Calculations on CaGaMg (P-62m, No. 189) with DFT-r2SCAN yield a formation energy of -0.4 eV per atom.
Calculations on AcCaGePt (Amm2, No. 38) with DFT-r2SCAN yield a formation energy of -1.0 eV per atom.
With r2SCAN, we obtain for magnesium-doped CuGaO₂ containing 25 mol% CuScO₂, with a dopant concentration of 10^20.1 cm⁻³, after growth in 10^−2 bar of hydrogen at 1000 °C, copper share 1 and anion share 0.55 followed by annealing at 775 °C (remark: hydrogen from H2 or its compound with the anion, whichever gives it the lower chemical potential; a lower limit) a log10 of the solubility per cm³ of 21.50.
With DFT-r2SCAN, we obtain for a neutral Ni vacancy in ScNi2In (Fm-3m) (Ni-rich) a formation energy of 0.4 eV.
Calculations on Mo2CuAl5 (P-4m2) with DFT-r2SCAN yield a volume of 14 Å³ per atom.
Calculations on Ca₃GeO₅ (P6₃mc, No. 186) with DFT-r2SCAN yield a density of 3.77 g/cm³, an energy above competing phases of 196 meV/atom and a cohesive energy of 5.40 eV/atom. In experiments on Ca3GeO5 (triclinic, P-1), the density is 3.55 g/cm³.
With DFT-r2SCAN, we obtain for ZrGa3 (Pm-3m) a calculated band gap of 0.0 eV. When ZrGa3 (I4/mmm) is measured, the band gap is 0 eV (a metal, no gap).
Calculations on Al₄Pa (I4/mmm, No. 139) with BEEF-vdW yield a density of 5.79 g/cm³ and a states at Fermi level of 1.26 per eV per atom.
With DFT-r2SCAN, we obtain for CoFePr₂Si₆ (Amm2, No. 38) a density of 5.69 g/cm³, an energy above competing phases of 39 meV/atom and a states at Fermi level of 0.30 per eV per atom.
With HSE (25% exact exchange in Si, 33% in Ge) defect energies with mass action, we obtain for B-doped Si (10^19.5 cm⁻³) grown at 1200 °C (remark: an upper limit) a log10 of the compensating charge per cm³ of 12.
With PBEsol, we obtain for InP: InP with 2 C and 2 O added, and 1 In and 1 P removed, in charge state −2, structure 7adb88 an energy from the start of 0.45 eV.
Calculations on a (210)-oriented surface of GaRhZr (Pnma, No. 62) with PET-MAD yield an adsorption energy of whole N2 by a learned potential, which relaxed the structures of -0.89 eV.